compound; symmetry; system; functional; remark; surface formation energy [J m⁻²]
Ti2TaGe; P4/mmm; (110) surface, 9.4 Å film; HSE12+SOC; doubtful: it includes the strain energy of another functional's geometry; 2.06
Ta8Mo; I4/mmm; (101) surface, 12.3 Å film; EAM (force field); -; 2.44
monoclinic Mo5V2; C2/m, no. 12; (0 0 1) surface, film 13.6 angstroms in thickness; vdW-DF3-opt1; doubtful: it includes the strain energy of another functional's geometry; 3.54
rhombohedral Ni2Co3; R-3m, no. 166; (11-20) surface, film 7.3 angstroms in thickness; SevenNet-0 (machine-learned potential); -; 2.19
trigonal AlSrSiH; P3m1, no. 156; (11-20) surface, film 12.6 angstroms in thickness; MACE-MPA-0 (machine-learned potential); -; 0.94
rhombohedral TlAsF6; R-3, no. 148; (11-20) surface, film 7.6 angstroms in thickness; PET-MAD-S 1.6 (machine-learned potential); -; 0.13
orthorhombic Rh3V2; Immm, no. 71; (0 0 1) surface, film 20.6 angstroms in thickness; PET-MAD-S 1.6 (machine-learned potential); -; 2.18
tetragonal Ga2Mo2Ti; P4/mbm, no. 127; (1 0 0) surface, film 16.7 angstroms in thickness; LDA; doubtful: it includes the strain energy of another functional's geometry; 2.95
hexagonal HfSi2; P6_222, no. 180; (0001) surface, film 11.3 angstroms in thickness; PBEsol; -; 1.96
Ba2Rh2Zn; R-3m; (11-20) surface, 6.7 Å film; LDA; doubtful: it includes the strain energy of another functional's geometry; 0.95
tetragonal AgK4Cl5; I4, no. 79; (1 0 0) surface, film 4.8 angstroms in thickness; r²SCAN; -; 0.21
tetragonal Cs2N3Br; P4/mbm, no. 127; (1 0 0) surface, film 6.3 angstroms in thickness; HSE06; -; 0.13
orthorhombic MgBa2AsSb; Cmc2_1, no. 36; (1 0 0) surface, film 7.1 angstroms in thickness; r²SCAN+rVV10+SOC; doubtful: it includes the strain energy of another functional's geometry; 0.89
Ca2AlBiO6; P21/c; (010) surface, 5.6 Å film; HSE06; -; 1.07
tetragonal NiPdPtCo; I-4m2, no. 119; (1 0 0) surface, film 7.5 angstroms in thickness; PET-OMat-S (machine-learned potential); -; 1.92
orthorhombic Ge9C; Imm2, no. 44; (1 0 0) surface, film 7.7 angstroms in thickness; r²SCAN; -; 1.03
cubic ZnNaK2F6; Fm-3m, no. 225; (1 1 0) surface, film 8.8 angstroms in thickness; BEEF-vdW; doubtful: it includes the strain energy of another functional's geometry; 0.53
monoclinic Sc4CN; C2/m, no. 12; (0 1 0) surface, film 4.9 angstroms in thickness; r²SCAN; -; 2.02
tetragonal Au4Ti; I4/m, no. 87; (1 0 1) surface, film 6.7 angstroms in thickness; PBEsol; -; 1.73
orthorhombic Nb2TaGe6; C222, no. 21; (0 0 1) surface, film 6.7 angstroms in thickness; PBEsol; -; 2.02
trigonal Ag3Co4Ir; P3m1, no. 156; (11-20) surface, film 4.0 angstroms in thickness; SevenNet-l3i5 (machine-learned potential); -; 1.66
tetragonal AlIn4Mg5; P4/mmm, no. 123; (1 1 0) surface, film 6.8 angstroms in thickness; LDA; doubtful: it includes the strain energy of another functional's geometry; 0.71
hexagonal Al5Ga; P-6m2, no. 187; (11-20) surface, film 4.3 angstroms in thickness; PET-OMAD-S (machine-learned potential); -; 1.02
hexagonal RhBa3C3N3; P6_3/m, no. 176; (0001) surface, film 5.7 angstroms in thickness; r²SCAN; -; 0.55
Pb5SnTe6; C2/m; (010) surface, 13.6 Å film; PBEsol; -; 0.34
Sc4GaN5; Immm; (001) surface, 7.8 Å film; optPBE-vdW; doubtful: it includes the strain energy of another functional's geometry; 3.13
cubic RhNbSb; F-43m, no. 216; (1 1 0) surface, film 4.3 angstroms in thickness; MACE-MPA-0 (machine-learned potential); -; 1.23
tetragonal Cr2MoNbC2; P4mm, no. 99; (1 1 0) surface, film 4.3 angstroms in thickness; PBEsol; -; 2.24
Ir3Co4; R-3m; (11-20) surface, 6.6 Å film; SevenNet-l3i5 (machine-learned potential); -; 2.97
tetragonal Pd3FeTi4; P4/mmm, no. 123; (1 1 0) surface, film 4.0 angstroms in thickness; EAM (force field); -; 1.61
Rh4Ni; Immm; (001) surface, 6.6 Å film; PBEsol; -; 2.84
tetragonal In3PdSc4; P4/mmm, no. 123; (1 1 0) surface, film 11.6 angstroms in thickness; PBEsol; -; 1.19